Calculated properties

the reactant complex of the gas-phase ligand exchange SnH3(CH3) + AlH3 → SnH4 + AlH2(CH3), singlet; r2SCAN-D4//ωB97X-D3(BJ) (remark: not checked against measurements); enthalpy at 298 K with respect to the infinitely separated reactants: -40.8 kJ mol⁻¹
the reaction CH3CH(CH3)NCH2* → CH3CH(CH3)NCH* + H* on Ni/Si-terminated NiSi(010) (axes b < a < c); rev-vdW-DF2; C-H bond length in the transition state (breaking bond): 1.59 Å; magnitude of the imaginary vibrational wavenumber at the saddle point, slab kept rigid: 968 cm-1; net charge on the adsorbate at the saddle point (Bader partitioning): -1.23 e; change in forward activation energy on including zero-point energy: -0.20 eV